Computed values

[r2SCAN+rVV10] MnGeON (P4/nmm, #129): logarithmic derivative of the magnetic moment with respect to volume = 0.13, bulk modulus B = 32.7 GPa
[DFT-r2SCAN] ScZrTi (P-3m1, #164): logarithmic derivative of the magnetic moment with respect to volume = 0.49, bulk modulus B = 82.6 GPa
[r2SCAN+U] Cd(VO)2(PO4)2 (Fdd2, #43): logarithmic derivative of the magnetic moment with respect to volume = 0.32, bulk modulus B = 129 GPa
[r2SCAN+rVV10] Ta3VSe8 (R-3m, #166): logarithmic derivative of the magnetic moment with respect to volume = 0.36, bulk modulus B = 31.9 GPa